rhombohedral Cr2Rh2C in R-3m, no. 166 was studied in DFT (r2SCAN), where its elastic stiffness C11 equals 439 GPa, its elastic stiffness C12 equals 106 GPa, its elastic stiffness C13 equals 131 GPa, its elastic stiffness C33 equals 494 GPa, its elastic stiffness C44 equals 118 GPa and its elastic stiffness C14 equals 14.9 GPa.

Within DFT (r2SCAN), orthorhombic HfNiRhCu in Pmmm, no. 47 is found to have an imaginary part of the dielectric constant due to interband transitions at 0.5 eV of 4.1, an imaginary part of the dielectric constant due to interband transitions at 0.75 eV of 7.1, an imaginary part of the dielectric constant due to interband transitions at 1 eV of 14, an imaginary part of the dielectric constant due to interband transitions at 1.25 eV of 20, an imaginary part of the dielectric constant due to interband transitions at 1.5 eV of 32 and an imaginary part of the dielectric constant due to interband transitions at 2 eV of 44.